Mg₂AgInS₄ (Cm)
functional: GGA-PBEsol
Hill shear modulus: 15.79 GPa
aggregate Young's modulus Y (VRH): 43.24 GPa
Poisson's ratio (Voigt–Reuss–Hill average): 0.369
longitudinal sound velocity v_l (polycrystalline): 4.611 km/s
aggregate shear-wave velocity V_S: 2.099 km/s

AuGa₅Te₈ (P4̄2m)
functional: SG4
Hill shear modulus: 18.03 GPa
aggregate Young's modulus Y (VRH): 46.16 GPa
single-crystal elastic constant C11: 53.65 GPa
single-crystal elastic constant C12: 31.38 GPa

MgBeCd4Zn2Te8 (Cm)
functional: MACE-MPA-0 (machine-learned potential)
Hill shear modulus: 14.79 GPa
aggregate Young's modulus Y (VRH): 39.37 GPa
highest phonon frequency at q = 0 for the cell used in the calculation: 419.2 cm^-1
mixing enthalpy with respect to P3m1 MgCd₂ZnTe₄ and P3m1 BeCd₂ZnTe₄: -3.487 meV/atom
Poisson's ratio (Voigt–Reuss–Hill average): 0.331
longitudinal sound velocity v_l (polycrystalline): 3.365 km/s

ordered InAs₀.₈Sb₀.₂ (Imm2)
functional: GGA-PBEsol
Hill shear modulus: 25.10 GPa
aggregate Young's modulus Y (VRH): 64.95 GPa
Poisson's ratio (Voigt–Reuss–Hill average): 0.294
Vickers hardness predicted by an empirical model: 3.791 GPa
longitudinal sound velocity v_l (polycrystalline): 3.908 km/s
aggregate shear-wave velocity V_S: 2.113 km/s

Cd4SeTe3 (Amm2)
functional: Stillinger-Weber (force field)
Hill shear modulus: 21.98 GPa
aggregate Young's modulus Y (VRH): 56.73 GPa
Poisson's ratio (Voigt–Reuss–Hill average): 0.290
longitudinal sound velocity v_l (polycrystalline): 3.566 km/s
aggregate shear-wave velocity V_S: 1.938 km/s
Θ_D (elastic): 202.1 K

NaZn₂InS₄ (Cm)
functional: MACE-MPA-0 (machine-learned potential)
Hill shear modulus: 14.95 GPa
aggregate Young's modulus Y (VRH): 40.27 GPa
highest phonon frequency at q = 0 for the cell used in the calculation: 323.6 cm^-1
Poisson's ratio (Voigt–Reuss–Hill average): 0.347
longitudinal sound velocity v_l (polycrystalline): 4.249 km/s
aggregate shear-wave velocity V_S: 2.059 km/s

Mg₂Sc₃Cu (P4/mmm)
functional: SevenNet-l3i5 (machine-learned potential)
Hill shear modulus: 18.89 GPa
aggregate Young's modulus Y (VRH): 50.66 GPa
single-crystal elastic constant C11: 83.93 GPa
single-crystal elastic constant C12: 40.84 GPa
single-crystal elastic constant C13: 48.28 GPa
single-crystal elastic constant C33: 52.14 GPa

SrCaAuZn (Amm2)
functional: PET-OMAD-S (machine-learned potential)
Hill shear modulus: 14.75 GPa
aggregate Young's modulus Y (VRH): 38.89 GPa
Poisson's ratio (Voigt–Reuss–Hill average): 0.318
longitudinal sound velocity v_l (polycrystalline): 3.043 km/s
aggregate shear-wave velocity V_S: 1.571 km/s
Θ_D (elastic): 174.3 K

Ta4Nb5 (P-3m1)
functional: PET-OMat-S (machine-learned potential)
Hill shear modulus: 17.46 GPa
aggregate Young's modulus Y (VRH): 50.69 GPa
single-crystal elastic constant C11: 196.1 GPa
single-crystal elastic constant C12: 156.5 GPa
single-crystal elastic constant C13: 170.8 GPa
single-crystal elastic constant C33: 191.1 GPa

CoNi₃Ag₂Al₆ (I4mm)
functional: MACE-MPA-0 (machine-learned potential)
Hill shear modulus: 50.28 GPa
aggregate Young's modulus Y (VRH): 133.6 GPa
highest phonon frequency at q = 0 for the cell used in the calculation: 348.9 cm^-1
mixing enthalpy with respect to P4/mmm Co₂AgAl₃ and P4/mmm Ni₂AgAl₃: 3.676 meV/atom
Poisson's ratio (Voigt–Reuss–Hill average): 0.329
longitudinal sound velocity v_l (polycrystalline): 5.573 km/s

YWO₄ (Cmmm)
functional: MACE-MPA-0 (machine-learned potential)
Hill shear modulus: 68.88 GPa
aggregate Young's modulus Y (VRH): 181.9 GPa
Poisson's ratio (Voigt–Reuss–Hill average): 0.321
longitudinal sound velocity v_l (polycrystalline): 6.179 km/s
aggregate shear-wave velocity V_S: 3.175 km/s
Θ_D (elastic): 443.1 K

Ca2LaInSe3S (Pm)
functional: GGA-PBEsol
Hill shear modulus: 23.17 GPa
aggregate Young's modulus Y (VRH): 59.83 GPa
highest phonon frequency at q = 0 for the cell used in the calculation: 222.1 cm^-1
mixing enthalpy with respect to P2/m Ca₂LaInSe₄ and P2/m Ca₂LaInS₄: 1.374 meV/atom
Poisson's ratio (Voigt–Reuss–Hill average): 0.291
longitudinal sound velocity v_l (polycrystalline): 4.089 km/s

Ta₂NbVO₁₀ (P4̄m2)
functional: PET-OMAD-S (machine-learned potential)
Hill shear modulus: 49.05 GPa
aggregate Young's modulus Y (VRH): 128.5 GPa
highest phonon frequency at q = 0 for the cell used in the calculation: 994.0 cm^-1
mixing enthalpy with respect to P4/n TaVO₅ and P4/n TaNbO₅: 11.58 meV/atom
Poisson's ratio (Voigt–Reuss–Hill average): 0.310
longitudinal sound velocity v_l (polycrystalline): 5.544 km/s

PbCdSe₂ (P6₃mc)
functional: PET-OMat-S (machine-learned potential)
Hill shear modulus: 6.73 GPa
aggregate Young's modulus Y (VRH): 18.80 GPa
single-crystal elastic constant C11: 42.44 GPa
single-crystal elastic constant C12: 29.01 GPa
single-crystal elastic constant C13: 17.14 GPa
single-crystal elastic constant C33: 60.17 GPa

HfZr₃SiC₂ (Cmcm)
functional: PET-MAD-S 1.6 (machine-learned potential)
Hill shear modulus: 105.0 GPa
aggregate Young's modulus Y (VRH): 256.3 GPa
highest phonon frequency at q = 0 for the cell used in the calculation: 568.8 cm^-1
mixing enthalpy with respect to Cmcm Zr₄SiC₂ and Cmcm Hf₄SiC₂: 7.956 meV/atom
Poisson's ratio (Voigt–Reuss–Hill average): 0.220
longitudinal sound velocity v_l (polycrystalline): 6.246 km/s

Ta₅Ni (Cmmm)
functional: PET-OMat-S (machine-learned potential)
Hill shear modulus: 47.50 GPa
aggregate Young's modulus Y (VRH): 131.6 GPa
highest phonon frequency at q = 0 for the cell used in the calculation: 177.6 cm^-1
Poisson's ratio (Voigt–Reuss–Hill average): 0.385
longitudinal sound velocity v_l (polycrystalline): 4.032 km/s
aggregate shear-wave velocity V_S: 1.743 km/s